Calculated properties

* Cu4In2Al2S6TeSe (P1), at 2 GPa: DFT-PBEsol computed smallest direct gap 0.648 eV